r2SCAN+U run on PaCr2ZnO8 (F222) finished: electron density of states mass = 10 m_e, effective density of conduction states at 300 K = 8e+20 per cm³, distance to the next conduction band of its spin = 0.50 eV, distance to the conduction bottom of the other spin = 0.80 eV, hole mass = 4.4 m_e, hole density of states mass = 9.4 m_e
r2SCAN+rVV10 run on Ca6N2Te3 (I4/mmm) finished: electron density of states mass = 0.84 m_e, effective density of conduction states at 300 K = 1.9e+19 per cm³, distance to the next conduction band = 0.00 eV, hole mass = 1.0 m_e, hole density of states mass = 2.4 m_e, effective density of valence states at 300 K = 9.6e+19 per cm³
r²SCAN run on Na2GeOsO6 (P1) finished: electron density of states mass = 7.3 m_e, effective density of conduction states at 300 K = 5e+20 per cm³, distance to the next conduction band of its spin = 0.13 eV, hole mass = 6.2 m_e, hole density of states mass = 9.3 m_e, effective density of valence states at 300 K = 7.1e+20 per cm³
r²SCAN run on SnZnF4 (C2/c) finished: electron density of states mass = 2.7 m_e, effective density of conduction states at 300 K = 1.1e+20 per cm³, distance to the next conduction band = 0.62 eV, hole mass = 2.7 m_e, hole density of states mass = 4.8 m_e, effective density of valence states at 300 K = 2.7e+20 per cm³
r²SCAN run on K3LiCr2O8 (P-3m1) finished: electron density of states mass = 18 m_e, effective density of conduction states at 300 K = 1.9e+21 per cm³, distance to the next conduction band = 0.00 eV, hole mass = 4.4 m_e, hole density of states mass = 12 m_e, effective density of valence states at 300 K = 1.1e+21 per cm³
r²SCAN run on orthorhombic perovskite NbKO3 finished: electron density of states mass = 0.61 m_e, effective density of conduction states at 300 K = 1.2e+19 per cm³, distance to the next conduction band = 0.28 eV, hole mass = 1.9 m_e, hole density of states mass = 4.5 m_e, effective density of valence states at 300 K = 2.4e+20 per cm³
r2SCAN+rVV10 run on KRbSiTeS2 (C2/m) finished: electron density of states mass = 1.2 m_e, effective density of conduction states at 300 K = 3.3e+19 per cm³, distance to the next conduction band = 0.75 eV, hole mass = 1.9 m_e, hole density of states mass = 3.9 m_e, effective density of valence states at 300 K = 2e+20 per cm³
r²SCAN run on ZnCuP2O7 (P2_1/c) finished: electron density of states mass = 10 m_e, effective density of conduction states at 300 K = 8.3e+20 per cm³, distance to the next conduction band of its spin = 0.05 eV, hole mass = 14 m_e, hole density of states mass = 11 m_e, effective density of valence states at 300 K = 8.7e+20 per cm³
r2SCAN+U+rVV10 run on Ti3SBr4Cl3 (P3) finished: electron density of states mass = 14 m_e, effective density of conduction states at 300 K = 1.3e+21 per cm³, distance to the next conduction band of its spin = 0.00 eV, distance to the conduction bottom of the other spin = 0.34 eV, hole mass = 8.4 m_e, hole density of states mass = 9.0 m_e
r2SCAN+U run on SrFeAs2O8 (C2/m) finished: electron density of states mass = 11 m_e, effective density of conduction states at 300 K = 9.4e+20 per cm³, distance to the next conduction band of its spin = 1.52 eV, hole mass = 3.8 m_e, hole density of states mass = 6.3 m_e, effective density of valence states at 300 K = 4e+20 per cm³
r2SCAN+rVV10 run on CaTcCl6 (C2/m) finished: electron density of states mass = 5.2 m_e, effective density of conduction states at 300 K = 3e+20 per cm³, distance to the next conduction band of its spin = 0.17 eV, hole mass = 14 m_e, hole density of states mass = 14 m_e, effective density of valence states at 300 K = 1.3e+21 per cm³
r2SCAN+U run on Co4CdO8 (C2/m) finished: electron density of states mass = 8.2 m_e, effective density of conduction states at 300 K = 5.9e+20 per cm³, distance to the next conduction band of its spin = 0.34 eV, hole mass = 2.8 m_e, hole density of states mass = 2.9 m_e, effective density of valence states at 300 K = 1.3e+20 per cm³
r²SCAN run on KVO2(SO4)·3H2O (P2_1) finished: electron density of states mass = 9.0 m_e, effective density of conduction states at 300 K = 6.7e+20 per cm³, distance to the next conduction band = 0.00 eV, hole mass = 37 m_e, hole density of states mass = 23 m_e, effective density of valence states at 300 K = 2.8e+21 per cm³
r²SCAN run on CdNaSbS3 (C2/c) finished: electron density of states mass = 0.50 m_e, effective density of conduction states at 300 K = 8.9e+18 per cm³, distance to the next conduction band = 0.40 eV, hole mass = 1.5 m_e, hole density of states mass = 1.9 m_e, effective density of valence states at 300 K = 6.8e+19 per cm³
r²SCAN run on TaTiCaNaO6 (Pc) finished: electron density of states mass = 1.7 m_e, effective density of conduction states at 300 K = 5.5e+19 per cm³, distance to the next conduction band = 0.00 eV, hole mass = 5.2 m_e, hole density of states mass = 13 m_e, effective density of valence states at 300 K = 1.2e+21 per cm³
r2SCAN+U run on CsNiNbO2F4 (C2) finished: electron density of states mass = 4.8 m_e, effective density of conduction states at 300 K = 2.7e+20 per cm³, distance to the next conduction band of its spin = 0.00 eV, hole mass = 9.0 m_e, hole density of states mass = 14 m_e, effective density of valence states at 300 K = 1.3e+21 per cm³
r2SCAN+rVV10 run on LiRbBr2 (Cmcm) finished: electron density of states mass = 0.38 m_e, effective density of conduction states at 300 K = 5.9e+18 per cm³, distance to the next conduction band = 1.54 eV, hole mass = 1.4 m_e, hole density of states mass = 6.1 m_e, effective density of valence states at 300 K = 3.8e+20 per cm³
r2SCAN+rVV10 run on Sc2Rb2As2O (I4/mmm) finished: electron density of states mass = 0.95 m_e, effective density of conduction states at 300 K = 2.3e+19 per cm³, distance to the next conduction band = 1.13 eV, hole mass = 1.3 m_e, hole density of states mass = 5.2 m_e, effective density of valence states at 300 K = 3e+20 per cm³
r2SCAN+rVV10 run on MoCs2O2S2 (P2_1/c) finished: electron density of states mass = 5.7 m_e, effective density of conduction states at 300 K = 3.4e+20 per cm³, distance to the next conduction band = 0.00 eV, hole mass = 5.3 m_e, hole density of states mass = 5.9 m_e, effective density of valence states at 300 K = 3.6e+20 per cm³
r2SCAN+rVV10 run on SnCdP2 chalcopyrite finished: electron density of states mass = 0.077 m_e, effective density of conduction states at 300 K = 5.4e+17 per cm³, distance to the next conduction band = 0.81 eV, hole mass = 0.39 m_e, hole density of states mass = 0.46 m_e, effective density of valence states at 300 K = 7.9e+18 per cm³
r2SCAN+U run on V2NiCeO8 (P-3m1) finished: electron density of states mass = 41 m_e, effective density of conduction states at 300 K = 6.7e+21 per cm³, distance to the next conduction band of its spin = 0.06 eV, distance to the conduction bottom of the other spin = 0.01 eV, hole mass = 3.3 m_e, hole density of states mass = 3.6 m_e
r²SCAN run on MgCaGe (Pnma) finished: electron density of states mass = 1.3 m_e, effective density of conduction states at 300 K = 3.6e+19 per cm³, distance to the next conduction band = 0.00 eV, hole mass = 0.31 m_e, hole density of states mass = 0.40 m_e, effective density of valence states at 300 K = 6.3e+18 per cm³
r²SCAN run on LiFr2F3 (C2/m) finished: electron density of states mass = 0.38 m_e, effective density of conduction states at 300 K = 5.9e+18 per cm³, distance to the next conduction band = 1.56 eV, hole mass = 3.7 m_e, hole density of states mass = 7.6 m_e, effective density of valence states at 300 K = 5.3e+20 per cm³
r²SCAN run on NaNpO5C (Pmn2_1) finished: electron density of states mass = 18 m_e, effective density of conduction states at 300 K = 2e+21 per cm³, distance to the next conduction band of its spin = 0.00 eV, distance to the conduction bottom of the other spin = 0.26 eV, hole mass = 14 m_e, hole density of states mass = 9.3 m_e
r2SCAN+rVV10 run on Fr6PoO6 (R-3) finished: electron density of states mass = 0.35 m_e, effective density of conduction states at 300 K = 5.1e+18 per cm³, distance to the next conduction band = 1.75 eV, hole mass = 7.2 m_e, hole density of states mass = 11 m_e, effective density of valence states at 300 K = 9e+20 per cm³
r²SCAN run on Li2OHCl (Pnma) finished: electron density of states mass = 0.58 m_e, effective density of conduction states at 300 K = 1.1e+19 per cm³, distance to the next conduction band = 1.04 eV, hole mass = 6.0 m_e, hole density of states mass = 13 m_e, effective density of valence states at 300 K = 1.1e+21 per cm³
r²SCAN run on PmRbF4 (Pnma) finished: electron density of states mass = 0.62 m_e, effective density of conduction states at 300 K = 1.2e+19 per cm³, distance to the next conduction band = 0.07 eV, hole mass = 17 m_e, hole density of states mass = 20 m_e, effective density of valence states at 300 K = 2.2e+21 per cm³
r2SCAN+rVV10 run on C6H6N9Na3O3 (P-62c) finished: electron density of states mass = 15 m_e, effective density of conduction states at 300 K = 1.5e+21 per cm³, distance to the next conduction band = 0.00 eV, hole mass = 13 m_e, hole density of states mass = 13 m_e, effective density of valence states at 300 K = 1.1e+21 per cm³
r2SCAN+U run on CoMgSi2O6 (C2/c) finished: electron density of states mass = 24 m_e, effective density of conduction states at 300 K = 2.9e+21 per cm³, distance to the next conduction band of its spin = 0.00 eV, hole mass = 14 m_e, hole density of states mass = 10 m_e, effective density of valence states at 300 K = 7.9e+20 per cm³
r2SCAN+rVV10 run on HgInAlTe4 (I-4) finished: electron density of states mass = 0.17 m_e, effective density of conduction states at 300 K = 1.8e+18 per cm³, distance to the next conduction band = 0.26 eV, hole mass = 0.62 m_e, hole density of states mass = 1.7 m_e, effective density of valence states at 300 K = 5.6e+19 per cm³
r2SCAN+U run on Li6MnBr8 (Fm-3m) finished: electron density of states mass = 6.9 m_e, effective density of conduction states at 300 K = 4.6e+20 per cm³, distance to the next conduction band of its spin = 0.00 eV, hole mass = 1.8 m_e, hole density of states mass = 2.6 m_e, effective density of valence states at 300 K = 1.1e+20 per cm³
r²SCAN run on LiPN2 (P4_32_12) finished: electron density of states mass = 1.0 m_e, effective density of conduction states at 300 K = 2.6e+19 per cm³, distance to the next conduction band = 0.24 eV, hole mass = 1.1 m_e, hole density of states mass = 1.0 m_e, effective density of valence states at 300 K = 2.7e+19 per cm³